With HSE06 on r2SCAN geometries, we obtain for an O atom (neighbours In at 2.29 Å (which has 6 O), Zn at 2.29 Å (4 O), In at 2.29 Å (5 O), In at 2.32 Å (5 O), In at 2.34 Å (6 O); 2.82 Å from the defect) at an O vacancy (charge +1; the missing O was bonded to 2 In and 1 Ga; nearest metals In at 2.0 Å, Ga at 2.0 Å, In at 2.1 Å, Ga at 3.3 Å and Zn at 3.5 Å) in a-InGaZnO4 obtained at a quenching rate of 3 K ps⁻¹ (remark: a learned potential made the glass; it may ionize in a larger cell; this form is never the stable one in HSE06) a s-channel spin population in the atom's projector augmented-wave sphere of 0.012 electrons and a p-projected spin density integrated over the atomic PAW sphere of 0.081 electrons.